Ba3As2P4O16 (C2/c, No. 15), H interstitial, in the growth that favours it most
functional: r2SCAN with HSE06 band edges
remark: further charges may be stable
energy of formation for net charge +1 with the electron chemical potential at the VBM: -1.96 eV
energy of formation for net charge 0 with the electron chemical potential at the VBM: 2.30 eV
energy of formation for net charge -1 with the electron chemical potential at the VBM: 4.95 eV

Ta4Ba5O15 (P-3m1, No. 164)
functional: r2SCAN meta-GGA
computed direct band gap: 3.65 eV
computed energy gap including spin-orbit interaction: 3.51 eV
observed: band gap 3.9 eV (layered perovskite type, powder)